Calculated properties

Ti3AgC (Cmcm, #63) by r2SCAN → wavelength at the reflectance minimum 400 nm, dip reflectivity R_dip 40 %
Ca2Ge2Bi (Cmmm) by r2SCAN+rVV10 → wavelength at the reflectance minimum 700 nm, dip reflectivity R_dip 34 %